Computed values

TaNb8, (100) film, about 10 Å thick, with Cr for the outermost Nb | DFT (r2SCAN) | spin polarization near the Fermi level -4.44 % | highest spin moment of any atom 3.495 μ_B
CoPd (P-6m2, hexagonal), (11-20) surface plane, 4.0 Å film | DFT (r2SCAN) (remark: doubtful) | spin polarization near the Fermi level -70.11 %
PdAl2 (Fm-3m, cubic), Mn substitutional on Al, 1 in 32 | DFT-PBEsol | spin polarization near the Fermi level -2.70 % | total spin magnetic moment of the cell 3.861 μ_B | highest spin moment of any atom 3.765 μ_B
Hf2CrMn3 (R-3m, rhombohedral), neutral Mn vacancy, 24-atom cell | DFT-PBEsol | spin polarization near the Fermi level 7.99 %
HfNb2TiO8 (C2, monoclinic) | hybrid DFT (HSE06) (remark: doubtful) | spin polarization near the Fermi level 3.68 %
Co4RhNiAl6 (Imm2) | v2-sregTM | spin polarization near the Fermi level 33.16 % | highest spin moment of any atom 0.484 μ_B
L21 Co2FeAl, In substitutional on Co, 1 in 16 | DFT (r2SCAN) | spin polarization near the Fermi level 11.87 % | total spin magnetic moment of the cell 41.2 μ_B | highest spin moment of any atom 2.955 μ_B
CaCu5-type YbNi5, Co substitutional on Ni (8-fold site), 1 in 30 | DFT-PBEsol | spin polarization near the Fermi level -42.70 % | highest spin moment of any atom 1.553 μ_B
CaMnSb2 (P4/nmm), (101) surface, 4.0 Å film | TM (remark: not the ground state; doubtful) | spin polarization near the Fermi level -3.53 %
RuCo2Ni2Al5 (P4mm, tetragonal), (110) surface plane, 6.2 Å film | DFT-PBEsol (remark: doubtful: the cells may be in different spin or electronic states, so their differences needn't come from the stated change) | spin polarization near the Fermi level -2.03 %
RhMn3Te8 (R-3m), sheet, 1 layer | r2SCAN+rVV10 (remark: doubtful) | spin polarization near the Fermi level 47.58 %
EuGaGe (P6_3/mmc, hexagonal), neutral Ga vacancy, 36-atom cell | DFT (r2SCAN) | spin polarization near the Fermi level 86.53 % | total spin magnetic moment of the cell 83.77 μ_B | highest spin moment of any atom 6.867 μ_B